DFT results

compound  symmetry  system  functional  result
GeSiO4  P21212  +1.2% biaxial strain in the (100) plane  PET-OMAD-S (machine-learned potential)  volume 9 Å3/atom
InAl7N8  P3m1  on the lattice of GaAl7N8  HSE06@PBE  theoretical smallest valence-to-conduction band gap at the same k-point 2.625 eV